Calculated properties

| Formula | Space group | Method | Minimum optical phonon frequency ω_min at the Γ point (imaginary modes negative) [1/cm] |
|---|---|---|---|
| CdGeAsSb | Cc | PET-OMat-S (machine-learned potential) | 35.46 |